compound, space group, system, functional, result
Hf₂ZrS₃Se₃, P31m, "isolated sheet, layer number N = 1", HSE06+D3, mean NN distance 2.581 Å; thickness d from the bottommost to the topmost atom 2.993 Å; a-axis length 6.398 Å
ZrMnRh₂ (110), Fm-3m, film thickness 4.4 Å, PBEsol, mean NN distance 2.580 Å; extent of the slab's atomic coordinates along the surface normal 2.342 Å; minimum distance between any two atoms 2.566 Å